Computed values

At the r²SCAN on r²SCAN+rVV10 geometries level, a surface Rh atom (bonded to 9 Rh, and to Ga of the adsorbate; level with the adsorbate-free surface's top heavy atom; one of 2 alike) beside reacted GaMe3 (split into CH3Ga (on Rh) and 2 × CH3 (on Rh)) on bare Rh(111) (coverage 1.01 per nm²) (remark: other products may be lower) shows a Bader charge of Rh (ground state) of -0.20 e, a Bader charge of Rh (with the core hole, counting its charge) of -0.29 e and a range of the initial-state Rh 3d5/2 shifts over the like atoms (highest less lowest) of 0.09 eV.